Calculated properties

| crystal | case | functional | remark | result |
|---|---|---|---|---|
| elementary step CCO* + * → CO* + C* on Mo(321) | - | rev-vdW-DF2 | not checked against measurements | ΔrE for separately adsorbed species 0.04 eV |
| Si(111):H (1 H per top Si) after H → Br exchange at 7.8 sites/nm² | recoil ejection of Br from the surface, T = 0 K, cell area A = 1.15 nm², outward recoil ⊥ surface, outermost Br bound to 1 surface Si | r2SCAN meta-GGA | this method missed its lab check on differences between elements' cohesive energies | vertical dissociation energy for removing a neutral bromine atom at fixed geometry 3.43 eV |
| amorphous HfO₂ film surface carrying 6.7 fluorine atoms per nm² | ligand transfer F* + SnCl4 → Cl* + SnFCl3, which hands Cl to a top Hf atom (originally bonded to 5 F and 1 O), surface area of 1.19 nm² per cell | transition-state theory on rev-vdW-DF2//r²SCAN+rVV10 | r2SCAN+rVV10 missed its lab check on barriers; a higher saddle may lie on the way; a lower path may exist; one patch of a glass that a learned potential made; the barrier may be largely the molecule's release from another site; the products lie above the transition state; the surface is metastable, as it has a lower form | log10 of the rate per empty site in s⁻¹ for gas-phase reactant at 1 Torr crossing the barrier at 150 °C -0.5; log10 of the rate per empty site in s⁻¹ for gas-phase reactant at 1 Torr crossing the barrier at 250 °C -0.5; log10 of the rate per empty site in s⁻¹ for gas-phase reactant at 1 Torr crossing the barrier at 350 °C -0.4; log10 k (k in s⁻¹) at 150 °C, starting from the adsorbed state 2.3; log10 k (k in s⁻¹) at 250 °C, starting from the adsorbed state 4.1; log10 k (k in s⁻¹) at 350 °C, starting from the adsorbed state 5.4 |
| Ti(NMe2)4 adsorbed on fluorinated monoclinic ZrO2(-111), with 18.0 F per nm² | coverage 0.75 per nm², intact | RPBE-D3//r²SCAN+rVV10 | not checked against measurements; the surface is metastable, as it has a lower form; a bond of the surface opens | adsorbate binding energy Eb (more negative = stronger binding) -0.77 eV |
| H₃PO₄-induced Si–N bond scission at the Si(OH)₂-NH unit of the silicon nitride model ring Si(OH)₂NH(SiH₂NH)₂ in water | 3 extra explicit H2O, [etchant] = 1 M, associative pathway | r²SCAN-D4/SMD//B3LYP-D4 | this method missed its lab check; ωB97M-V's Si-N barriers are far below those from measured etch rates | free energy of activation ΔG_act (25 °C, max. rise from reactants or any prior minimum) 25.2 kJ mol⁻¹; decadic logarithm of the Eyring–Polanyi rate per bond in s⁻¹ at 25 °C with etchant at 1 mol dm⁻³ 8.4 |
| Al at the coincidence-site interface joining Mo(001) to TiN(001) | interfacial solute density of one atom per 0.79 nm², 8:9 surface cells in coincidence at 45°, TiN side strained by -0.7% and -0.7% | GGA-PBEsol | the same calculation in r2SCAN missed its lab check; an idealized interface, with no sites tried inside the TiN | change in Griffith work of interfacial separation per solute atom (Rice-Wang, negative if embrittling), solute on the TiN fracture surface 2.68 eV |
| wurtzite AlN co-doped with Li (12.5% of cation sites) and Ta (12.5% of cation sites) | fully relaxed, single Al₃₆Li₆Ta₆N₄₈ SQS | r²SCAN+rVV10 | - | cell volume per cation 21.62 Å^3; unit-cell c/a ratio 1.519; mean wurtzite u value 0.4006 |
| a-In₂O₃ with interstitial F | Fermi energy at EC, chemical potential set by ½F₂ | r2SCAN meta-GGA | a learned potential made the glass; not checked against measurements | standard deviation of the formation energy over sites, charge state -1 0.28 eV |
| isolated neutral Pd–Hg diatomic system | lowest potential curve found, separated-atom asymptote set to zero | scalar-relativistic ωB97M-V | not checked against measurements | V(r = 0.9 Å) 468.7 eV; V(r = 1 Å) 298.0 eV; V(r = 1.1 Å) 193.4 eV; V(r = 1.2 Å) 127.2 eV; V(r = 1.3 Å) 83.76 eV; V(r = 1.4 Å) 55.12 eV |
| bare Ru(0001) surface | C atom (in C2H5N; bonded to 2 H and N, and to Ru of the surface) of the adsorbed product of the step NMe2* → MeN=CH2* + H* (earlier: NMe2 is adsorbed alone), θ = 0.99 nm⁻² | RPBE ΔSCF on r²SCAN+rVV10 geometries | its lab check passed, but had no case like this; the product may have lower forms | C 1s core-level binding energy relative to EF (calibrated against one experimental peak) 283.88 eV |
| the gas-phase reaction LaCp2(tBu) → LaCp2 + tBu | - | ωB97M(2)//PBE0-D3(BJ) | not checked against measurements | bond dissociation enthalpy (BDE) at 298 K 232.5 kJ mol⁻¹ |
| layered hexagonal (held flat) AlN with La on 16.7% of the cation sites | clamped to the wurtzite phase's (0001) plane at +1% biaxial strain, one quasi-random Al40La8N48 cell | r²SCAN+rVV10 | not checked against measurements | relative energy with respect to the wurtzite film 404.0 meV per formula unit |
| gas-phase reaction Al(CH3CH(CH3)O)(CH3)2 → Al(CH3)2 + CH3CH(CH3)O | - | optB88-vdW//PBE0-D3(BJ) | not checked against measurements | enthalpy change for the reaction at 298 K 468.3 kJ mol⁻¹ |
| gas-phase dissociative ionization e⁻ + TiCp(NH2)3 → TiCp(NH2)2 + NH2⁺ + 2 e⁻ | - | PBE0-D3(BJ)//ωB97X-D3(BJ) | not checked against measurements | thermodynamic threshold energy at 0 K 14.14 eV |
| bare Cu(111) surface | surface Cu atom (bonded to 9 Cu, and to I of the adsorbate; level with the adsorbate-free surface's top heavy atom; one of 11 alike) beside reacted GeI4 (split into GeI (on Cu) and 3 × I (on Cu)), θ = 1.14 nm⁻² | PBEsol ΔSCF on r²SCAN+rVV10 geometries | its lab check passed, but had no case like this; other products may be lower | Cu 2p3/2 core-level binding energy relative to EF (calibrated against one experimental peak) 932.72 eV; EB(Cu 2p3/2) − EB(substrate Cu 2p3/2) -0.09 eV |
| SnF₄ (001) | reaction Sn(CH3)4* → Sn vacancy + Sn(CH3)4(g) at a top Sn atom (originally bonded to 6 F), surface area of 1.65 nm² per cell | RPBE//r²SCAN+rVV10 | not checked against measurements; a state is an ion pair, not a neutral adsorbed molecule; a state may be metastable | energy cost of releasing the etch product from the surface into the gas phase 0.70 eV |